First-principles data

When monoclinic Cs2SrSnI6 in C2/m is calculated with r²SCAN, the ΔHf is -1.48 eV atom⁻¹.
We ran r²SCAN on L12 CrPt3 in Pm-3m and found that its bulk modulus B is 237 GPa.
We ran HSE on hexagonal hafnium(IV) sulfide (HfS2) in P63/mmc and found that its computed Eg is 0.91 eV. Experiment gives HfS2 (P-3m1) a band gap of 1.9 eV.
When cubic Cu3MnTc4O12 in Im-3 is calculated with r2SCAN+U+rVV10, the computed Eg is 0.85 eV.
When tetragonal ferric antimonate (FeSbO4) in I41md is calculated with r2SCAN+U, the density is 6.03 g/cc and the energy above the convex hull of competing phases is -80 meV/atom. In experiments on FeSbO4 (rutile, P42/mnm), the density is 6 g/cm³ (powder).
We ran r²SCAN on Sr7Sc6TiO18 in R-3 and found that its ΔHf is -3.44 eV atom⁻¹.
We ran r²SCAN on LaAu2InO4 in Cmcm and found that its density is 8.80 g/cc, its energy above the convex hull of competing phases is 126 meV/atom and its cohesion energy is 4.78 eV atom⁻¹.
We ran r²SCAN on triclinic aluminum orthovanadate (AlVO4) in P-1 and found that its net spin moment is 0.00 μ_B/atom.